Within HSE06-D3(BJ)//r²SCAN+rVV10 with a ωB97M-V cluster correction, the reaction O-H* + O-Ga(OH)2* → (O)2Ga(OH)* + H2O (condensation; following O-H* + GaMe3 → O-GaMe2* + CH4 and then O-GaMe2* + H2O → O-GaMe(OH)* + CH4 and then O-GaMe(OH)* + H2O → O-Ga(OH)2* + CH4; the grafted Ga is bonded to one O and one OH of the surface) on amorphous SiO2 with 4.1 OH per nm² (1.45 nm² cell) (remark: not checked against measurements; one patch of a glass that a learned potential made) is found to have an activation barrier of 0.50 eV, a reverse barrier (from the adsorbed products) of 0.85 eV and an overall barrier (largest rise from any state to a later one, desorption included) of 1.05 eV.